Simulation summary

| formula | symmetry | system | theory | remark | result |
|---|---|---|---|---|---|
| monoclinic Rb2H2Te | C2/c, #15 | - | r2SCAN meta-GGA | - | atomic volume 31.2 A^3/atom |
| Rh2CoSb | I4/mmm | (100) surface, 5.9 Å film | HSE06 hybrid DFT | doubtful: it includes the strain energy of another functional's geometry | surface energy γ 1.80 J/m^2 |
| CsNa5Bi2 | P3m1 | neutral Na-on-Bi antisite (11-fold site), 32-atom cell | revPBE0 | - | total spin moment per cell 0.000 μ_B; largest atomic spin magnetic moment 0.001 μ_B |
| tetragonal Zr4VCN4 | I4mm, #107 | (110) surface, thickness t = 9.0 Å | DFT (PBEsol) | doubtful: the cells may be in different spin or electronic states, so their differences needn't come from the stated change | degree of spin polarisation around EF 1.63 % |
| trigonal TaMoCN | P-3m1, #164 | - | PBEsol+DMFT | - | highest long-lived on-site d-electron moment in the paramagnetic (PM) phase 0.112 μ_B; largest instantaneous d-shell magnetic moment 1.729 μ_B |
| tetragonal MgLa2Rh4Si3 | P-4m2, #115 | neutral La_i center, 30-atom host supercell, chemical potentials taken from the elemental phases | vdW-DF | doubtful: it includes the strain energy of another functional's geometry | formation enthalpy 5.50 eV |
| orthorhombic RuCoCu4Au3 | Imm2, #44 | - | PET-OMat-S (machine-learned potential) | - | Debye temperature from elastic constants 244.1 K |
| tetragonal Nb4CoAs | P4/mcc, #124 | - | HSE06 hybrid DFT | doubtful: it includes the strain energy of another functional's geometry | E_form -0.29 eV atom⁻¹ |
| bismuth telluride | - | neutral Va_Bi center (6-fold site) in a sheet, supercell of 30 atoms | MS1 | doubtful | WF 4.07 eV |
| rhombohedral Sc4Ru2ZnGa | R-3m, #166 | Sn_Zn center, 1 in every 4 substituted | HSE12 | - | D(E) averaged from about 0.4 eV below to about 0.4 eV above EF 0.384 states/eV per atom |
| tetragonal Cs2FeH4 | I4/mmm, #139 | - | r²SCAN+rVV10 | - | largest atomic spin magnetic moment 2.126 μ_B |
| hexagonal YScPt | P-62m, #189 | (10-10) surface, thickness t = 12.2 Å | HSE06 hybrid DFT | - | calculated band gap 0.00 eV |